{"formula": "Ni2Pt6Ga", "sg": "C2/m", "xc": "r²SCAN", "mean Bader atomic volume of nickel [Å³]": 10.1, "mean Bader atomic volume of platinum [Å³]": 16.4, "mean Bader atomic volume of gallium [Å³]": 10.1}
{"formula": "LaAs3", "sg": "C2/m", "xc": "r²SCAN", "number of electrons in occupied 5d states per La atom": 2.0, "number of electrons in occupied 4f states per La atom": 0.2, "band center ε_4f − EF of occupied La states [eV]": -1.89, "number of electrons in occupied 4s states per As atom": 1.6, "band center ε_4s − EF of occupied As states [eV]": -11.12, "number of electrons in occupied 4p states per As atom": 3.3}